{"compound": "C₁₂H₈MnN₈", "space_group": "P2₁", "method": "r2SCAN+rVV10", "in-plane conduction-band effective mass [m₀]": 21, "electron effective mass m_n* (density of states) [m₀]": 15, "effective density of states in the conduction band at 300 K [per cm³]": 1.4e+21, "energy distance to the next-lowest conduction band with the same spin orientation [eV]": 0.01, "m_dh* [m₀]": 22, "300 K effective density of valence-band states N_V [per cm³]": 2.6e+21}